DFT results

- NiNb2 [I4/mcm, #140]: HSE06 ΔH_f -0.13 eV per atom
- B3NP2 [Imm2]: r2SCAN ΔH_f -0.43 eV per atom
- Cd3MgSeTe3 [Amm2, #38]: HSE06 (remark: doubtful: it includes the strain energy of another functional's geometry) ΔH_f -0.73 eV per atom
- Ag3Zn [Pm-3m, #221]: RPA@r2SCAN ΔH_f -0.04 eV per atom